First-principles data

| formula | system | functional | remark | initial-state In 1s binding energy relative to the average for indium in the defect-free film [eV] | In 1s binding energy shift without final-state effects, relative to the same atom in the absence of the defect [eV] |
|---|---|---|---|---|---|
| amorphous InGaZnO4 with a low mass density of 4.75 g cm⁻³ | In atom (bonded to 5 O; 3.75 Å from the defect) at an O vacancy (charge 0; the missing O was bonded to 3 In and 1 Ga; nearest metals In at 1.6 Å, In at 2.2 Å, In at 2.5 Å, Ga at 2.6 Å and Zn at 3.4 Å) | r2SCAN | not checked against measurements; a learned potential made the glass; with the core hole its sign may differ | -0.18 | -0.19 |